{"compound": "Mo(110), with half a layer of O in threefold hollows (2×1)", "system": "C atom (in C13H17HfO; bonded to 3 C and Hf; one of 2 alike) of reacted Hf(MeCp)2Me(OMe) (split into C13H17HfO (on Mo and O) and CH3 (on Mo)), coverage 0.55 per nm²", "method": "r2SCAN+rVV10", "remark": "other products may be lower", "smallest bonded C–C distance [Å]": 1.41, "max. C-C bond distance [Å]": 1.49, "bond length d(C-Hf) [Å]": 2.59, "Δz above the uppermost heavy atom of the adsorbate-free surface [Å]": 3.0}
{"compound": "bare MgO(100)", "system": "C atom (bonded to 2 C and F) of intact adsorbed hexafluorobutadiene, coverage 0.71 per nm²", "method": "r2SCAN+rVV10", "remark": "at best metastable, as a reacted form is lower", "smallest bonded C–C distance [Å]": 1.34, "max. C-C bond distance [Å]": 1.43, "bond length d(C-F) [Å]": 1.37, "Δz above the uppermost heavy atom of the adsorbate-free surface [Å]": 3.6}
{"compound": "Cu2O(111) (clean surface)", "system": "C atom (in C13H17HfO; bonded to 3 C and Hf; one of 2 alike) of reacted Hf(MeCp)2Me(OMe) (split into C13H17HfO (on O) and CH3 (on Cu)), θ = 0.81 nm⁻²", "method": "r2SCAN+rVV10", "remark": "another termination may be more stable; the surface is metastable, as it has a lower form; includes a rearrangement of the slab; other products may be lower", "smallest bonded C–C distance [Å]": 1.41, "max. C-C bond distance [Å]": 1.49, "bond length d(C-Hf) [Å]": 2.58, "Δz above the uppermost heavy atom of the adsorbate-free surface [Å]": 2.7}
{"compound": "bare (100)-oriented copper surface", "system": "C atom (bonded to 3 C and Ru) of intact adsorbed Ru(EtCp)2, θ = 0.99 nm⁻²", "method": "r2SCAN+rVV10", "remark": "partly dissociated, with a bond stretched by over 18%", "smallest bonded C–C distance [Å]": 1.42, "max. C-C bond distance [Å]": 1.49, "bond length d(C-Ru) [Å]": 2.22, "Δz above the uppermost heavy atom of the adsorbate-free surface [Å]": 3.3}